Ni5O8 (space group R-3m), double counting: following, kelvin: 600 / r²SCAN+DMFT at 600 K, paramagnetic / largest long-time local moment (z component, paramagnetic DMFT): 1.84 μ_B